First-principles data

## PtCl2(CO)2···CH3CH2OH precursor complex on the gas-phase protolysis pathway to Pt(CH3CH2O)Cl(CO)2 + HCl, singlet
ωB97X-D3(BJ) results
Pt–Cl separation for the bond that undergoes scission in the reaction: 2.30 angstrom
Pt–Cl Mayer BO (bond cleaved in the reaction): 0.78
H–O separation for the bond that undergoes scission in the reaction: 0.97 angstrom
H–O Mayer BO (bond cleaved in the reaction): 0.95
d(Pt–O) for the bond formed by the reaction: 3.24 angstrom
Mayer bond order of the new Pt–O bond made by the reaction: 0.06